First-principles data

MgCdS2 in R-3m (+0.75% biaxial strain in the (0001) plane) was studied in PBE, where its cell length a equals 3.826 angstrom, its unit-cell edge length c equals 18.51 angstrom, its density equals 4.265 g/cc, its average nearest-neighbour interatomic distance equals 2.671 angstrom, its minimum first-shell coordination distance d_min of Cd equals 2.743 angstrom and its maximum distance from Cd to its first-shell neighbors equals 2.743 angstrom.
Cd8S7Se in P3m1 was studied in PBE, where its calculated min. direct gap equals 0.811 eV.
ZrSnS4 in P2/m was studied in HSE06, where its calculated band gap equals 0.77 eV.
Within PET-MAD-S 1.6 (machine-learned potential), B2Al4NAs5 in P3m1 (remark: without LO-TO splitting) is found to have a highest phonon wavenumber at q = 0 (without LO–TO splitting) of 784 cm-1.
Cu2FeSnSe4 in I-42m (+1.5% biaxial strain in the (001) plane) was studied in SevenNet-l3i5 (machine-learned potential), where its atomic volume equals 23.7 Å³/atom.
Sn2AsI in Pmc2_1 (-2.4% uniaxial strain along [001], other dimensions held) was studied in rev-vdW-DF2, where its density of electronic states g(E) within roughly 0.2 eV on either side of the Fermi level equals 0.209 states/eV per atom, its strain-induced change in total energy equals 2.037 meV per atom and its uniaxial stress (tension positive) equals -0.891 GPa.
CaMgHf2P4 in P4/mmm (+2.25% shear strain between [110] and [001]) was studied in PET-OMat-S (machine-learned potential), where its strain-induced change in total energy equals 1.377 meV per atom and its shear stress equals 1.020 GPa.
Within r2SCAN, PdAg3 in I4/mmm is found to have a density of electronic states g(E) within roughly 0.2 eV on either side of the Fermi level of 0.266 states/eV per atom and an average Fermi velocity of 10.95 10⁵ m/s.
YTaO4 in Cmmm (on the lattice of ScTaO4) was studied in PBE, where its average nearest-neighbour interatomic distance equals 1.982 angstrom and its mean Y-site bond distance (CN = 6) equals 2.160 angstrom.
InP (-0.75% uniaxial strain along [110]) was studied in RPBE, where its conduction-band effective mass equals 0.05 m0. In experiments on unstrained InP (F-43m), the electron mass is 0.077 m_e (conductivity).
Within PET-OMAD-S (machine-learned potential), Hf4ZrN5 in R-3m (+1% biaxial strain in the (010) plane) is found to have an atomic volume of 11.6 Å³/atom.
Within r2SCAN, SbFeO3 in R3m (-1.5% uniaxial strain along [0001]) is found to have an atomic volume of 12.9 Å³/atom.